Formula & Space group & Functional & Result \\
\hline
VP2O7 & P2_1/c & r²SCAN+U & saturation magnetisation μ_0M_s 0.093 T \\
C15H12Cl2N2O2 & P-1 & r²SCAN+rVV10 & energy spacing of the two uppermost valence bands 0.09 eV \\